Computed values

W₄VC₅ in R-3m was studied in r2SCAN meta-GGA, where its shear elastic modulus equals 243.6 GPa and its E equals 601 GPa.

Os₂GdB₂ in Fddd was studied in r2SCAN meta-GGA, where its shear elastic modulus equals 63 GPa and its E equals 173 GPa.

CeScCSe in P63mc was studied in DFT (PBE), where its shear elastic modulus equals 56 GPa and its E equals 141 GPa.

ZrTiRe2 in Fm-3m was studied in r2SCAN meta-GGA, where its shear elastic modulus equals 80 GPa and its E equals 215 GPa.

C15 Be₂Ta was studied in r2SCAN meta-GGA, where its shear elastic modulus equals 133.8 GPa and its E equals 319 GPa.

BiTlTe₂ in R-3m was studied in r2SCAN+rVV10, where its shear elastic modulus equals 20.4 GPa and its E equals 51.3 GPa.

LuRhSe3 in Pnma was studied in r2SCAN meta-GGA, where its shear elastic modulus equals 46 GPa and its E equals 117 GPa.

Within r2SCAN meta-GGA, Sc₄GdN₅ in C2/m is found to have a shear elastic modulus of 147 GPa and an E of 352 GPa.

Tm2Te3 in Fddd was studied in r2SCAN+rVV10, where its shear elastic modulus equals 26 GPa and its E equals 64 GPa.

FeMoB in Pnma (no spin) was studied in r2SCAN meta-GGA, where its shear elastic modulus equals 150 GPa and its E equals 392 GPa.

FeWB in Pnma was studied in DFT (PBE), where its shear elastic modulus equals 165.7 GPa and its E equals 422 GPa.

Within r2SCAN meta-GGA, Ti₄Cd₂N₃ in R-3m is found to have a shear elastic modulus of 101 GPa and an E of 252 GPa.